Calculations on the gas-phase dissociative electron attachment e⁻ + InCl3(PMe3) → InCl2(PMe3) + Cl⁻ with r²SCAN-D4//ωB97X-D3(BJ) (remark: not checked against measurements) yield a reaction threshold energy from thermochemistry at 0 K of 0.40 eV.
Calculations on the gas-phase ion-pair formation e⁻ + GaMe3(NHMe2) → GaMe2(NHMe2)⁺ + CH3⁻ + e⁻ with B2GP-PLYP-D3(BJ)//ωB97X-D3(BJ) (remark: not checked against measurements) yield a reaction threshold energy from thermochemistry at 0 K of 8.05 eV.
Calculations on the gas-phase dissociative electron attachment e⁻ + SnHEt2 → SnHEt + C2H5⁻ with PBE0-D3(BJ)//ωB97X-D3(BJ) (remark: not checked against measurements) yield a reaction threshold energy from thermochemistry at 0 K of 1.93 eV.
With CCSD(T)//ωB97X-D3(BJ), we obtain for the gas-phase electron-impact dissociative ionization e + GeF2(OH) → GeF(OH)⁺ + F + 2e (remark: not checked against measurements) a reaction threshold energy from thermochemistry at 0 K of 13.59 eV.
Calculations on the gas-phase dissociative electron attachment e⁻ + ZnCl(iPr-amd) → Zn(iPr-amd)⁻ + Cl (iPr-amd: N,N'-diisopropylacetamidinato) with r²SCAN-D4//ωB97X-D3(BJ) (remark: not checked against measurements) yield a reaction threshold energy from thermochemistry at 0 K of 3.73 eV.
With CCSD(T)//ωB97X-D3(BJ), we obtain for the dissociative (e,2e) ionization of gas-phase AcOH to OH⁺ and neutral CH3CO (parent molecule: acetic acid) a reaction threshold energy from thermochemistry at 0 K of 17.55 eV.
With B2GP-PLYP-D3(BJ)//ωB97X-D3(BJ), we obtain for dissociative electron ionisation of isolated SnI3 to SnI2⁺ + I + 2e⁻ (cation rearranged) (remark: not checked against measurements) a reaction threshold energy from thermochemistry at 0 K of 9.68 eV.
Calculations on the gas-phase dissociative electron attachment e⁻ + AlMe2(OSiMe3) → AlMe(OSiMe3)⁻ + CH3 with ωB97M-V//ωB97X-D3(BJ) (remark: not checked against measurements) yield a reaction threshold energy from thermochemistry at 0 K of 2.42 eV.